Computed values

Calculations on LaScRh (space group P4/nmm) with DFT (r2SCAN) yield an ε_2 at 0.5 eV excluding the intraband (Drude) term of 46, an ε_2 at 0.75 eV excluding the intraband (Drude) term of 29, an ε_2 at 1 eV excluding the intraband (Drude) term of 26, an ε_2 at 1.25 eV excluding the intraband (Drude) term of 17, an ε_2 at 1.5 eV excluding the intraband (Drude) term of 16 and an ε_2 at 2 eV excluding the intraband (Drude) term of 15. With DFT (r2SCAN), we obtain for Zr5PdBi3 (space group P63/mcm) an ε_2 at 0.5 eV excluding the intraband (Drude) term of 63, an ε_2 at 0.75 eV excluding the intraband (Drude) term of 43, an ε_2 at 1 eV excluding the intraband (Drude) term of 34, an ε_2 at 1.25 eV excluding the intraband (Drude) term of 25, an ε_2 at 1.5 eV excluding the intraband (Drude) term of 22 and an ε_2 at 2 eV excluding the intraband (Drude) term of 18. With DFT (r2SCAN), we obtain for LaAg9Zn3 (space group C2/m) an ε_2 at 0.5 eV excluding the intraband (Drude) term of 107, an ε_2 at 0.75 eV excluding the intraband (Drude) term of 67, an ε_2 at 1 eV excluding the intraband (Drude) term of 49, an ε_2 at 1.25 eV excluding the intraband (Drude) term of 33, an ε_2 at 1.5 eV excluding the intraband (Drude) term of 21 and an ε_2 at 2 eV excluding the intraband (Drude) term of 10. With DFT (r2SCAN), we obtain for BaLaAu3 (space group Cmcm) an ε_2 at 3 eV excluding the intraband (Drude) term of 6.0 and an ε_2 at 5 eV excluding the intraband (Drude) term of 6.8. Calculations on HfCuIn2 (space group P4/mmm) with DFT (r2SCAN) yield an ε_2 at 3 eV excluding the intraband (Drude) term of 15 and an ε_2 at 5 eV excluding the intraband (Drude) term of 13. With DFT (r2SCAN), we obtain for NbNiGe (space group I4/mmm) an ε_2 at 3 eV excluding the intraband (Drude) term of 18 and an ε_2 at 5 eV excluding the intraband (Drude) term of 8.8. With DFT (r2SCAN), we obtain for Zr2FeNi3 (space group R-3m) an ε_2 at 3 eV excluding the intraband (Drude) term of 18 and an ε_2 at 5 eV excluding the intraband (Drude) term of 8.1. Calculations on Nb3In (space group Pm-3n) with DFT (r2SCAN) yield an ε_2 at 0.5 eV excluding the intraband (Drude) term of 117, an ε_2 at 0.75 eV excluding the intraband (Drude) term of 47, an ε_2 at 1 eV excluding the intraband (Drude) term of 21, an ε_2 at 1.25 eV excluding the intraband (Drude) term of 31, an ε_2 at 1.5 eV excluding the intraband (Drude) term of 33 and an ε_2 at 2 eV excluding the intraband (Drude) term of 25. Calculations on SrAu2Zn (space group R-3m) with DFT (r2SCAN) yield an ε_2 at 0.5 eV excluding the intraband (Drude) term of 34, an ε_2 at 0.75 eV excluding the intraband (Drude) term of 40, an ε_2 at 1 eV excluding the intraband (Drude) term of 23, an ε_2 at 1.25 eV excluding the intraband (Drude) term of 16, an ε_2 at 1.5 eV excluding the intraband (Drude) term of 13 and an ε_2 at 2 eV excluding the intraband (Drude) term of 8.9. Calculations on Mg3Pt5 (space group Pbam) with DFT (r2SCAN) yield an ε_2 at 3 eV excluding the intraband (Drude) term of 11 and an ε_2 at 5 eV excluding the intraband (Drude) term of 5.9. With DFT (r2SCAN), we obtain for VFe4 (space group I4/m) an ε_2 at 3 eV excluding the intraband (Drude) term of 24 and an ε_2 at 5 eV excluding the intraband (Drude) term of 7.1. With DFT (r2SCAN), we obtain for CuZr6N4 (space group Cmcm) an ε_2 at 3 eV excluding the intraband (Drude) term of 8.9 and an ε_2 at 5 eV excluding the intraband (Drude) term of 7.1. With DFT (r2SCAN), we obtain for Sc2WC2 (space group C2/c) an ε_2 at 0.5 eV excluding the intraband (Drude) term of 45, an ε_2 at 0.75 eV excluding the intraband (Drude) term of 31, an ε_2 at 1 eV excluding the intraband (Drude) term of 25, an ε_2 at 1.25 eV excluding the intraband (Drude) term of 20, an ε_2 at 1.5 eV excluding the intraband (Drude) term of 16 and an ε_2 at 2 eV excluding the intraband (Drude) term of 10. Calculations on SbAs (space group R3m) with r2SCAN+rVV10 yield an ε_2 at 3 eV excluding the intraband (Drude) term of 20 and an ε_2 at 5 eV excluding the intraband (Drude) term of 5.5. With DFT (r2SCAN), we obtain for Mg3Co3Si8 (space group F-43m) an ε_2 at 3 eV excluding the intraband (Drude) term of 21 and an ε_2 at 5 eV excluding the intraband (Drude) term of 12. Calculations on Sc3Rh2Au (space group P4/mmm) with DFT (r2SCAN) yield an ε_2 at 0.5 eV excluding the intraband (Drude) term of 70, an ε_2 at 0.75 eV excluding the intraband (Drude) term of 32, an ε_2 at 1 eV excluding the intraband (Drude) term of 22, an ε_2 at 1.25 eV excluding the intraband (Drude) term of 21, an ε_2 at 1.5 eV excluding the intraband (Drude) term of 13 and an ε_2 at 2 eV excluding the intraband (Drude) term of 7.5. Calculations on ZrRhIr2 (space group P4/mmm) with DFT (r2SCAN) yield an ε_2 at 0.5 eV excluding the intraband (Drude) term of 31, an ε_2 at 0.75 eV excluding the intraband (Drude) term of 35, an ε_2 at 1 eV excluding the intraband (Drude) term of 49, an ε_2 at 1.25 eV excluding the intraband (Drude) term of 44, an ε_2 at 1.5 eV excluding the intraband (Drude) term of 28 and an ε_2 at 2 eV excluding the intraband (Drude) term of 20. Calculations on TaRuBe (space group P-62m) with DFT (r2SCAN) yield an ε_2 at 0.5 eV excluding the intraband (Drude) term of 6.4, an ε_2 at 0.75 eV excluding the intraband (Drude) term of 6.5, an ε_2 at 1 eV excluding the intraband (Drude) term of 7.5, an ε_2 at 1.25 eV excluding the intraband (Drude) term of 17, an ε_2 at 1.5 eV excluding the intraband (Drude) term of 29 and an ε_2 at 2 eV excluding the intraband (Drude) term of 31. With r2SCAN+rVV10, we obtain for MgInBi (space group Pnma) an ε_2 at 0.5 eV excluding the intraband (Drude) term of 19, an ε_2 at 0.75 eV excluding the intraband (Drude) term of 22, an ε_2 at 1 eV excluding the intraband (Drude) term of 61, an ε_2 at 1.25 eV excluding the intraband (Drude) term of 55, an ε_2 at 1.5 eV excluding the intraband (Drude) term of 45 and an ε_2 at 2 eV excluding the intraband (Drude) term of 27. Calculations on La3Ni3Cu (space group Cmcm) with DFT (r2SCAN) yield an ε_2 at 0.5 eV excluding the intraband (Drude) term of 72, an ε_2 at 0.75 eV excluding the intraband (Drude) term of 54, an ε_2 at 1 eV excluding the intraband (Drude) term of 45, an ε_2 at 1.25 eV excluding the intraband (Drude) term of 35, an ε_2 at 1.5 eV excluding the intraband (Drude) term of 29 and an ε_2 at 2 eV excluding the intraband (Drude) term of 23. With r2SCAN+rVV10, we obtain for La4AsTe3 (space group Cmmm) an ε_2 at 0.5 eV excluding the intraband (Drude) term of 48, an ε_2 at 0.75 eV excluding the intraband (Drude) term of 15, an ε_2 at 1 eV excluding the intraband (Drude) term of 5.1, an ε_2 at 1.25 eV excluding the intraband (Drude) term of 2.6, an ε_2 at 1.5 eV excluding the intraband (Drude) term of 2.1 and an ε_2 at 2 eV excluding the intraband (Drude) term of 2.3. Calculations on BaCo2Ga3Al6 (space group P6/mmm) with DFT (r2SCAN) yield an ε_2 at 0.5 eV excluding the intraband (Drude) term of 7.6, an ε_2 at 0.75 eV excluding the intraband (Drude) term of 9.6, an ε_2 at 1 eV excluding the intraband (Drude) term of 16, an ε_2 at 1.25 eV excluding the intraband (Drude) term of 27, an ε_2 at 1.5 eV excluding the intraband (Drude) term of 35 and an ε_2 at 2 eV excluding the intraband (Drude) term of 27. Calculations on Sc2Pd3Si5 (space group Ibam) with DFT (r2SCAN) yield an ε_2 at 3 eV excluding the intraband (Drude) term of 15 and an ε_2 at 5 eV excluding the intraband (Drude) term of 8.0. Calculations on RbScAu2Sb2 (space group P-3m1) with r2SCAN+rVV10 yield an ε_2 at 3 eV excluding the intraband (Drude) term of 7.7 and an ε_2 at 5 eV excluding the intraband (Drude) term of 8.1.